DFT results

We ran the study of a defect (r2SCAN, against HSE06's band edges) on the Cu<sub>i</sub> defect in OII-HfO<sub>2</sub> and found that its ΔE<sub>f</sub> of the defect at midgap under optimal growth conditions for its formation is 5.61 eV and its formation energy of interstitial Cu at mid-gap, referenced to elemental Cu is 5.61 eV.